Calculated properties

Calculations on chalcopyrite AgGaS2 [I-42d] (+1.2% biaxial strain in the (100) plane) with GGA-PBEsol yield a CBM effective mass of 0.13 mₑ. With GGA-PBEsol, we obtain for orthorhombic AlGa<sub>2</sub>N<sub>2</sub>P [Imm2, #44] a Voigt–Reuss–Hill shear modulus of 78.85 GPa, an E<sub>VRH</sub> of 199.0 GPa, a median optical excitation energy of 5.545 eV, a Poisson's ratio (Voigt–Reuss–Hill average) of 0.262, a calculated Vickers hardness (empirical relation) of 11.91 GPa and a polycrystalline longitudinal elastic wave velocity v<sub>l</sub> of 7.319 km s⁻¹. With r²SCAN, we obtain for AuAgSi4P4 [P2/c] (remark: doubtful: it includes the strain energy of another functional's geometry) a formation energy of 0.18 eV/atom. Calculations on monoclinic CdCu<sub>4</sub>S<sub>8</sub>Sn<sub>2</sub>Zn [C2, #5] (+1% biaxial strain in the (001) plane) with PET-OMat-S (machine-learned potential) yield a V/N of 21.3 Å³/atom. Calculations on tetragonal CdF<sub>6</sub>Hf [P4/mmm, #123] (-2.25% biaxial strain in the (001) plane, other dimensions held) with GGA-PBEsol yield an index of refraction n for 193 nm light of 1.602 and an extinction coefficient κ (λ = 193 nm) of 0.216. Calculations on orthorhombic Bi<sub>2</sub>Se<sub>3</sub> (+2.25% shear strain between [010] and [001]) with GGA-PBEsol (remark: doubtful) yield a directional harmonic mean hole mass ⟨1/m<sub>h</sub>*⟩⁻¹ of 0.313 mₑ. Experimentally, unstrained Bi2Se3 (R-3m) has a hole mass of 0.12 m_e. With r2SCAN-L, we obtain for SbTl3 [Pm-3m] an average DOS within approximately ±0.4 eV of the Fermi level of 0.473 states/eV per atom. Calculations on tetragonal Mn<sub>4</sub>Pt<sub>5</sub> [I4/mmm, #139] with PET-OMat-S (machine-learned potential) yield a lowest zone-center optical phonon frequency (negative if imaginary) of 49.53 1/cm.